1. LiB3N(010) slab [P21/c]: r²SCAN surface energy 1.36 J/m2